Calculated properties

trigonal Na₂BaO₂ in P3̄m1, #164; r2SCAN+rVV10; density: 4.30 g/cm³; cohesive energy: 3.99 eV/atom
V2Cr2C3 in C2/m; r2SCAN; density: 5.84 g/cm³; energy above competing phases: 37 meV/atom; cohesive energy: 5.91 eV/atom; states at Fermi level: 0.64 per eV per atom